{"compound": "Co2 Ni1 Pd1 Pt2", "space_group": "C2/m", "method": "PW91", "density of states within about 0.2 eV of the Fermi energy [states/eV per atom]": 1.088, "degree of spin polarisation around E_F [%]": -59.50, "largest atomic spin magnetic moment [Bohr magnetons]": 1.926}
{"compound": "Cu1 O4 Zn3", "space_group": "C2/m", "method": "PBE", "density of states within about 0.2 eV of the Fermi energy [states/eV per atom]": 0.072, "degree of spin polarisation around E_F [%]": -2.07, "largest atomic spin magnetic moment [Bohr magnetons]": 0.557}
{"compound": "ZrSi2 (zirconium disilicide)", "space_group": "Cmcm", "system": "+0.5% biaxial strain in the (001) plane", "method": "revPBE", "density of states within about 0.2 eV of the Fermi energy [states/eV per atom]": 0.228}
{"compound": "As2 Mg1 Sn1", "space_group": "R3m", "system": "+1.5% uniaxial strain along [11-20]", "method": "PBE", "remark": "doubtful", "density of states within about 0.2 eV of the Fermi energy [states/eV per atom]": 0.081}
{"compound": "Ti4MoN5", "space_group": "P-6m2", "system": "on the lattice of W4MoN5", "method": "revPBE", "density of states within about 0.2 eV of the Fermi energy [states/eV per atom]": 0.835}
{"compound": "Pt6SbAs", "space_group": "I4mm", "method": "PBEsol", "remark": "doubtful", "density of states within about 0.2 eV of the Fermi energy [states/eV per atom]": 0.370}
{"compound": "Co1 Ni1 Si2", "space_group": "Pmn21", "system": "on the lattice of PtNiSi2", "method": "optB88-vdW", "density of states within about 0.2 eV of the Fermi energy [states/eV per atom]": 0.431}
{"compound": "Ni2GeSi", "space_group": "Pmc21", "method": "revTPSS", "density of states within about 0.2 eV of the Fermi energy [states/eV per atom]": 0.299}
{"compound": "Cu3Au-type VPt3", "system": "-1.5% biaxial strain in the (111) plane, other dimensions held", "method": "WC", "density of states within about 0.2 eV of the Fermi energy [states/eV per atom]": 1.080, "degree of spin polarisation around E_F [%]": 72.35, "largest atomic spin magnetic moment [Bohr magnetons]": 1.394, "experimental value": "unstrained VPt3 (phase not stated): ordered moment = 1 μB (for V, 1.7 K, atomically ordered)"}
{"compound": "ordered Zr0.2Ti0.8N", "space_group": "R-3m", "method": "LDA", "density of states within about 0.2 eV of the Fermi energy [states/eV per atom]": 0.393}
{"compound": "NiZnSb", "space_group": "F-43m", "system": "+1.5% uniaxial strain along [111], other dimensions held", "method": "rev-vdW-DF2", "density of states within about 0.2 eV of the Fermi energy [states/eV per atom]": 0.376, "mean magnitude of the group velocity on the Fermi surface [10⁵ m/s]": 8.375}
{"compound": "Al4 Ni1 Pt1 Ru2", "space_group": "P4/mmm", "system": "on the lattice of Co2PtNiAl4", "method": "revPBE", "density of states within about 0.2 eV of the Fermi energy [states/eV per atom]": 0.426}
{"compound": "hexagonal rhenium diboride", "space_group": "P63/mmc", "system": "at 6 GPa", "method": "PW91", "density of states within about 0.2 eV of the Fermi energy [states/eV per atom]": 0.209}
{"compound": "ordered NiSn0.75Si0.25", "space_group": "Pm", "system": "+3% biaxial strain in the (010) plane", "method": "r2SCAN", "density of states within about 0.2 eV of the Fermi energy [states/eV per atom]": 0.326, "energy relative to the unstrained structure [meV/atom]": 6.328, "average in-plane stress (tensile positive) [GPa]": 2.079}
{"compound": "TiB2 (titanium diboride)", "space_group": "P6/mmm", "system": "at 16 GPa", "method": "MS2", "density of states within about 0.2 eV of the Fermi energy [states/eV per atom]": 0.122}
{"compound": "WMoGeSi3", "space_group": "Amm2", "method": "WC", "density of states within about 0.2 eV of the Fermi energy [states/eV per atom]": 0.104}
{"compound": "C2 In1 La6 Zn1", "space_group": "P4/mmm", "method": "r2SCAN", "density of states within about 0.2 eV of the Fermi energy [states/eV per atom]": 0.868}
{"compound": "Mo1 S4 Zr1", "space_group": "Cmmm", "method": "PW91", "density of states within about 0.2 eV of the Fermi energy [states/eV per atom]": 0.778}
{"compound": "ordered Ta0.5Nb0.5", "space_group": "Cmmm", "method": "PBEsol", "density of states within about 0.2 eV of the Fermi energy [states/eV per atom]": 1.383, "mean magnitude of the group velocity on the Fermi surface [10⁵ m/s]": 5.442, "modulus of rigidity (Hill average) [GPa]": 52.81, "modulus of elasticity (Hill average) [GPa]": 145.2, "Poisson's ratio ν_H in the Hill approximation": 0.375, "longitudinal sound velocity v_l (polycrystalline) [km s⁻¹]": 4.528}
{"compound": "B2 MgAg", "system": "+1.5% biaxial strain in the (111) plane, other dimensions held", "method": "vdW-DF-C09", "density of states within about 0.2 eV of the Fermi energy [states/eV per atom]": 0.289, "mean magnitude of the group velocity on the Fermi surface [10⁵ m/s]": 12.96, "energy relative to the unstrained structure [meV/atom]": 4.745, "average in-plane stress (tensile positive) [GPa]": 2.645}
{"compound": "Pb1 S6 Ti2 Zr1", "space_group": "P4/mmm", "method": "rev-vdW-DF2", "remark": "doubtful", "density of states within about 0.2 eV of the Fermi energy [states/eV per atom]": 0.604}
{"compound": "Cd2 Pt1", "space_group": "Fm-3m", "method": "SCAN", "density of states within about 0.2 eV of the Fermi energy [states/eV per atom]": 0.289, "mean magnitude of the group velocity on the Fermi surface [10⁵ m/s]": 10.96}
{"compound": "Ge1 Hf2 Ni2 Si3", "space_group": "Pm", "system": "+2% uniaxial strain along [100]", "method": "LDA", "density of states within about 0.2 eV of the Fermi energy [states/eV per atom]": 0.543}
{"compound": "Ge2 Sn1 V1", "space_group": "P-4m2", "method": "LDA", "density of states within about 0.2 eV of the Fermi energy [states/eV per atom]": 0.792, "degree of spin polarisation around E_F [%]": 62.41, "largest atomic spin magnetic moment [Bohr magnetons]": 0.755}
{"compound": "S2 Se2 V1 W1", "space_group": "P3m1", "system": "at 1.5 GPa", "method": "optB86b-vdW", "density of states within about 0.2 eV of the Fermi energy [states/eV per atom]": 0.303, "degree of spin polarisation around E_F [%]": -34.91, "largest atomic spin magnetic moment [Bohr magnetons]": 0.707}
{"compound": "Cr2 N2 Nb1 W1", "space_group": "P4mm", "method": "PBE", "remark": "doubtful: the average over energy may be far from the value at the Fermi level itself, and can even change the other way", "density of states within about 0.2 eV of the Fermi energy [states/eV per atom]": 0.402}
{"compound": "Li2IrCd", "space_group": "F-43m", "method": "optB86b-vdW", "density of states within about 0.2 eV of the Fermi energy [states/eV per atom]": 0.352, "mean magnitude of the group velocity on the Fermi surface [10⁵ m/s]": 5.269}
{"compound": "PtHg4", "space_group": "Im-3m", "method": "r2SCAN", "density of states within about 0.2 eV of the Fermi energy [states/eV per atom]": 0.182}
{"compound": "Ag2 Al1 Co1", "space_group": "P4/mmm", "system": "at 6 GPa", "method": "rev-vdW-DF2", "remark": "doubtful", "density of states within about 0.2 eV of the Fermi energy [states/eV per atom]": 0.578}
{"compound": "B1 carborundum", "system": "+3% biaxial strain in the (001) plane", "method": "TPSS", "density of states within about 0.2 eV of the Fermi energy [states/eV per atom]": 0.135}
{"compound": "Co3 Cu5", "space_group": "P-6m2", "system": "at 12 GPa", "method": "AM05", "density of states within about 0.2 eV of the Fermi energy [states/eV per atom]": 1.279, "degree of spin polarisation around E_F [%]": -76.37, "largest atomic spin magnetic moment [Bohr magnetons]": 1.559}
{"compound": "Au3 In2", "space_group": "P-3m1", "method": "revPBE", "density of states within about 0.2 eV of the Fermi energy [states/eV per atom]": 0.283}